First-principles data

With r²SCAN+rVV10, we obtain for CeP [Fm-3m] an imaginary part of the interband dielectric function at 0.5 eV of 15, an imaginary part of the interband dielectric function at 0.75 eV of 6.7, an imaginary part of the interband dielectric function at 1 eV of 2.7, an imaginary part of the interband dielectric function at 1.25 eV of 5.0, an imaginary part of the interband dielectric function at 1.5 eV of 6.3 and an imaginary part of the interband dielectric function at 2 eV of 8.5.
Calculations on I6 K2 Se1 [#87] with r²SCAN+rVV10 yield a ⟨q_Bader⟩(K) of 0.86 e, a ⟨q_Bader⟩(Se) of 0.36 e and a ⟨q_Bader⟩(I) of -0.35 e.
With r²SCAN+rVV10, we obtain for Bi4 Ca2 Hf1 Sc1 [#10] a magnitude of e²qQ/h at the Hf site of 308 MHz and a maximum hafnium nuclear quadrupole resonance (NQR) frequency of 60.9 MHz.
Calculations on C13H13F2NO5 [#2] with r²SCAN+rVV10 yield a Vzz at the N nucleus of -2.42 ×10²¹ V/m², a nitrogen electric field gradient (EFG) asymmetry parameter of 0.21, a magnitude of e²qQ/h at the N site of 1.20 MHz and a maximum nitrogen nuclear quadrupole resonance (NQR) frequency of 0.961 MHz.
Calculations on Mn1 Pt1 Sb2 Ti2 [#160] with r²SCAN + SOC yield an anisotropy constant K of 0.57 MJ/m³, a MAE of 0.41 meV per magnetic atom and a spin magnetization of 0.10 T.
With r²SCAN, we obtain for Ca1 Pd1 Sr1 [#62] a bulk resistivity times mean free path along the axis where the product is largest of 36.4 ×10⁻¹⁶ Ω m².
With r²SCAN, we obtain for Au1 Sn2 Sr2 Zn1 [#187] an average Bader volume of Sr of 21.0 Å3, an average Bader volume of Au of 32.4 Å3, an average Bader volume of Zn of 24.4 Å3 and an average Bader volume of Sn of 37.0 Å3.
Calculations on P2 Se1 [#8] with r²SCAN+rVV10 yield an average volume per atom of 25.0 Å^3/atom.
With r²SCAN, we obtain for Ga1 La2 Pd4 Zn3 [#115] a plasma frequency of 4.04 eV, an rms Fermi velocity ⟨v_F²⟩^(1/2) of 4.78 ×10⁵ m/s, a product of electrical resistivity ρ and carrier mean free path λ of 15.3 ×10⁻¹⁶ Ω m², a lowest plasma frequency ωp of 3.12 eV, a maximum plasma frequency of 4.43 eV and a ρ × λ (best axis) of 12.4 ×10⁻¹⁶ Ω m².
Calculations on Ag1 Au1 Br2 [#12] with r²SCAN+rVV10 yield a ⟨q_Bader⟩(Ag) of 0.49 e, a ⟨q_Bader⟩(Au) of 0.12 e and a ⟨q_Bader⟩(Br) of -0.31 e.
With r²SCAN+rVV10, we obtain for ordered Hg0.5Cd0.5Se [#31] a calculated band gap of 0.11 eV.
With r²SCAN, we obtain for C1 Sc1 Sn1 Zr1 [#186] a scandium 3d occupation number per atom of 1.8, a centroid of the occupied Sc 3d PDOS (EF = 0) of -2.19 eV, a zirconium 4d occupation number per atom of 2.9, a tin 5s occupation number per atom of 1.5, a centroid of the occupied Sn 5s PDOS (EF = 0) of -7.30 eV and a tin 5p occupation number per atom of 2.8.